With r²SCAN, we obtain for a (01-12)-oriented Bi6O12V surface (R-3) (Bi-terminated, with O beneath) an electron work function of 4.92 eV.

With r²SCAN, we obtain for a (001)-oriented LaNi2Sn2 surface (I4/mmm) (Sn-terminated, with 2 Ni beneath) an electron work function of 4.42 eV.

Calculations on a (101)-oriented CoPd7 surface (I4/mmm) (Pd-terminated, with Pd and Co beneath) with r²SCAN yield an electron work function of 4.81 eV.

With r²SCAN, we obtain for the (100) surface of V9Te8 (P1) (ending in 2 Te over V) an electron work function of 4.90 eV.

With r²SCAN, we obtain for a (110)-oriented Al8Cu4Nd surface (I4/mmm) (terminated by a half layer of NdCu2, with 2 Al beneath) an electron work function of 3.38 eV.

Calculations on a (010)-oriented Al2NiPt2ZnZr3 surface (Amm2) (Pt-terminated, with Zr beneath) with r²SCAN yield an electron work function of 4.43 eV.

With r²SCAN, we obtain for a (10-10)-oriented niobium gallium carbide MAX phase surface (terminated by 2 C, with Nb2Ga beneath) an electron work function of 5.02 eV.

Calculations on a (0001)-oriented Au2La surface (P6/mmm) (terminated by 2 Au, with La beneath) with r²SCAN yield an electron work function of 4.54 eV.

With r²SCAN, we obtain for a (0001)-oriented CrPPd surface (P-62m) (Pd3P2-terminated, with Cr3P beneath) an electron work function of 4.93 eV.

Calculations on a (102)-oriented MnSiTb surface (P4/nmm) (Si-terminated, with Tb and Mn beneath) with r²SCAN yield an electron work function of 3.80 eV.

With r²SCAN, we obtain for a (001)-oriented PdSi2 surface (Cmce) (terminated by 2 Si, with Si beneath) an electron work function of 4.73 eV.

Calculations on a (001)-oriented Bi2SbTe3Y6 surface (C2/m) (terminated by a half layer of Y, with Bi beneath) with r2SCAN+rVV10 yield an electron work function of 3.44 eV.

With r²SCAN, we obtain for a (0001)-oriented ordered Hf0.25Zr0.75Ru surface (R-3m) (terminated by a half layer of Zr, with Ru, Zr, Ru and Hf beneath) an electron work function of 3.32 eV.

With r²SCAN, we obtain for a (10-11)-oriented BNi4Pr surface (P6/mmm) (terminated by a half layer of Pr, with Ni beneath) an electron work function of 3.47 eV.

With r²SCAN, we obtain for a (100)-oriented GaHoPd surface (Pnma) (Ho-terminated, with Ga beneath) an electron work function of 2.85 eV.

With r²SCAN, we obtain for a (110)-oriented HfSnTa surface (I4/mmm) (terminated by a half layer of Ta, with HfSn beneath) an electron work function of 3.92 eV.

With r²SCAN, we obtain for a (101)-oriented La2OSn2Y2 surface (I4/mmm) (terminated by a half layer of YO, with La beneath) an electron work function of 2.47 eV.

Calculations on the (111) surface of LaMgZn2 (Fm-3m) (ending in Mg over Zn) with r²SCAN yield an electron work function of 3.65 eV.

Calculations on a (001)-oriented Al4Ba2Ga3In surface (P-4m2) (terminated by a half layer of Ba, with Ga beneath) with r²SCAN yield an electron work function of 2.38 eV.

With r²SCAN, we obtain for a (101)-oriented In2Zr surface (I41/amd) (In-terminated, with In, In and Zr beneath) an electron work function of 4.14 eV.

Calculations on a (001)-oriented CuMnTe4 surface (P2/m) (Te-terminated, with Cu beneath) with r2SCAN+rVV10 yield an electron work function of 5.16 eV.

Calculations on the (101) surface of Co4Ga (I4/m) (ending in Co over Ga) with r²SCAN yield an electron work function of 4.21 eV.

Calculations on the (101) surface of La5Si3O (I4/mcm) (ending in La over La and Si) with r²SCAN yield an electron work function of 2.50 eV.

With r²SCAN, we obtain for the (111) surface of VRh3 (Pm-3m) (ending in VRh3 over VRh3) an electron work function of 5.05 eV.

Calculations on a (001)-oriented ordered W0.75Mo0.25 surface (P4/mmm) (terminated by a half layer of WMo, with 2 W beneath) with r²SCAN yield an electron work function of 3.80 eV.

Calculations on a (001)-oriented CP2Sc6Se3 surface (C2/m) (Sc-terminated, with Se beneath) with r²SCAN yield an electron work function of 3.79 eV.

Calculations on a (101)-oriented AuGaLaMg2 surface (I4mm) (La-terminated, with Mg beneath) with r²SCAN yield an electron work function of 2.52 eV.

With r2SCAN+rVV10, we obtain for the (100) surface of K2SnBi (Pbcm) (ending in Sn over K) an electron work function of 2.46 eV.

With r²SCAN, we obtain for the (103) surface of CaPd5P2 (Immm) (ending in P over 2 Pd) an electron work function of 4.50 eV.

Calculations on a (101)-oriented MnP2Pd7 surface (I4/mmm) (Pd-terminated, with P beneath) with r²SCAN yield an electron work function of 4.77 eV.

Calculations on a (111)-oriented PPt3Y surface (P4mm) (Pt-terminated, with YPt2 beneath) with r²SCAN yield an electron work function of 4.54 eV.

With r²SCAN, we obtain for the (103) surface of Cr3Al4 (I4/mmm) (ending in Al over Al) an electron work function of 4.35 eV.